[r²SCAN] KCuP3O9 in P1: electron effective mass m* = 13.00 m_e
[r²SCAN+U] monoclinic V2OF5 in C2: electron density-of-states effective mass = 6.6 m_e, conduction band effective density of states Nc at 300 K = 4.2e+20 per cm³, energy separation to the next conduction band of the same spin = 0.08 eV, energy separation to the opposite-spin conduction band minimum = 1.08 eV, hole effective mass = 11 m_e, hole DOS effective mass = 11 m_e
[r²SCAN] orthorhombic Zr3PtC in Cmcm: Zr 4d PDOS at EF (states/eV/Zr atom) = 0.62, Pt 5d PDOS at EF (states/eV/Pt atom) = 0.21, C 2p PDOS at EF (states/eV/C atom) = 0.084
[r²SCAN] monoclinic La2MgNbO6 in P2_1/c: theoretical aV (lowest direct gap) = 0.19 eV, normalized volume derivative of the magnetic moment, (V/M)(dM/dV) = 0.11, bulk modulus B = 154 GPa
[r²SCAN+U] triclinic Li2PbNpCl8 in P-1: net magnetization = 0.25 Bohr magnetons per atom
[r²SCAN+U] KV4O10 in Cmcm: compression modulus = 70 GPa
[r²SCAN] protoenstatite (MgSiO3): compression modulus = 116 GPa [experimental value: bulk modulus = 112 GPa (protoenstatite, 298 K, adiabatic)]
[r²SCAN] tetragonal Ta8Co in I4/mmm: tantalum 5d occupation number per atom = 4.1, tantalum 5d band centre (filled states only, Fermi level at zero) = -1.88 eV, cobalt 3d occupation number per atom = 7.7, cobalt 3d band centre (filled states only, Fermi level at zero) = -2.36 eV
[r²SCAN] CsOCN in Ima2: size of the N NMR quadrupolar coupling CQ = 0.702 MHz, highest N NQR frequency = 0.574 MHz
[r²SCAN] tetragonal TaPd5P in P4/mmm: DOS at EF with SOC = 0.60 per eV per atom
[r²SCAN] RbTl2CdF5 in Immm: splitting of the top two valence bands = 0.35 eV
[HSE] trigonal SrCa2Sb2 in P-3m1: theoretical lowest direct bandgap = 2.42 eV, theoretical SOC-corrected band gap = 1.65 eV, theoretical smallest direct gap including spin–orbit coupling (SOC) = 2.34 eV